Task: estimate the DFT-r2SCAN result for Ag₄Zn₅ in I4/mmm.
Answer: Drude plasma frequency in the a direction 8.9 eV and ω_p (E ∥ c) 9.0 eV

Q: What does DFT-r2SCAN give for Li₄SnS₄ in Pnma?
A: The Li root mean square displacement (1D RMSD) at 0 K is 0.104 angstrom, the Sn root mean square displacement (1D RMSD) at 0 K is 0.040 angstrom and the S root mean square displacement (1D RMSD) at 0 K is 0.057 angstrom.

Q: What does r²SCAN+rVV10 give for Y₄Te₂SeS₄ in C2/m?
A: The largest phonon frequency in the Brillouin zone is 331 cm^-1, the highest zone-center longitudinal optical phonon frequency is 325 cm^-1, the ⟨ω_ph⟩ is 169 cm^-1, the Debye temperature from the mean phonon frequency is 324 K, the largest phonon band gap is 15 cm^-1 and the zero-point energy (ZPE) is 31.4 meV/atom.

Task: estimate the HSE06 + SOC result for conduction electrons in cubic CaTiO₃ in Pm3̄m.
Answer: S at carrier concentration 1e+18 cm⁻³ and T = 900 K -739 μV K⁻¹, S at carrier concentration 1e+19 cm⁻³ and T = 900 K -541 μV K⁻¹, S at carrier concentration 1e+20 cm⁻³ and T = 900 K -344 μV K⁻¹ and S at carrier concentration 1e+21 cm⁻³ and T = 900 K -162 μV K⁻¹

Q: What does r²SCAN+U give for InCrF₄ in C2/c (at a temperature of 300 K)?
A: The lattice contribution to the thermal conductivity along a within one grain of size 100 nm is 0.77 W m-1 K-1, the lattice thermal conductivity along the b axis within a single 100 nm grain is 1.8 W m-1 K-1 and the κ_L along c in a single 100 nm grain is 2.2 W m-1 K-1.

Q: What does r²SCAN+rVV10 and r²SCAN give for C₁₁H₁₀Cl₂N₄OZn in Fdd2?
A: The maximum longitudinal piezoelectric coefficient e_33* is 0.12 C/m2, the magnitude of the hydrostatic piezoelectric strain constant is 3.8 pC/N, the largest squared electromechanical coupling coefficient for thickness vibration is 1.5 %, the highest electromechanical coupling k² in the thickness-shear mode is 5.8 %, the max. e31,f (clamped film) is 0.13 C/m2 and the highest piezoelectric harvester figure of merit is 0.43 GPa.

Task: estimate the HSE06 + SOC result for In2SiS3 in P-1.
Answer: electrical conductivity per relaxation time σ/τ of the undoped material in its most conductive direction at 900 K 0.00022 ×10¹⁸ per Ω m s, undoped electrical conductivity over relaxation time along the second principal axis at 900 K 0.00020 ×10¹⁸ per Ω m s and σ_3/τ (undoped, 900 K) 7.7e-05 ×10¹⁸ per Ω m s

Task: estimate the HSE06 + SOC result for electrons in AgBiZnO4 in Imma.
Answer: S at carrier concentration 1e+18 cm⁻³ and T = 600 K -258 μV K⁻¹, S at carrier concentration 1e+19 cm⁻³ and T = 600 K -214 μV K⁻¹ and S at carrier concentration 1e+20 cm⁻³ and T = 600 K -83 μV K⁻¹

Task: estimate the DFT-r2SCAN result for wurtzite LiCl.
Answer: Li root mean square displacement (1D RMSD) at 0 K 0.097 angstrom and Cl root mean square displacement (1D RMSD) at 0 K 0.066 angstrom

Task: estimate the r²SCAN+rVV10 result for InGeS₃ in P3̄1m (at a temperature of 300 K).
Answer: median speed of heat-carrying phonons along the highest-κ direction 2.6 km s⁻¹ and median relaxation time τ of the heat carriers in the direction of maximum thermal conductivity 16 ps

Q: What does DFT-r2SCAN give for L12 TaIr₃ in Pm3̄m (at a temperature of 300 K)?
A: The wavenumber below which vibrational modes carry 50% of the heat current is 119 cm^-1 and the wavenumber below which vibrational modes carry 90% of the heat current is 153 cm^-1.

Q: What does DFT-r2SCAN give for BaY₂ZnO₅ in Pnma (at a temperature of 300 K)?
A: The lattice contribution to the thermal conductivity along a within one grain of size 100 nm is 2.3 W m-1 K-1, the lattice thermal conductivity along the b axis within a single 100 nm grain is 3.1 W m-1 K-1 and the κ_L along c in a single 100 nm grain is 2.2 W m-1 K-1.